DFT results

Formula & Symmetry & Case & Theory & Remark & Result \\
\hline
defect stannite zinc gallium sulfide (101) surface & - & 9.3 Å film & GGA-PBEsol & - & electron affinity 4.22 eV \\
orthorhombic ordered WSi$_{1.5}$Ge$_{0.5}$ (010) surface & #38 & 9.1 Å film & optB86b-vdW & doubtful: it includes the strain energy of another functional's geometry & surface energy 2.39 J/m² \\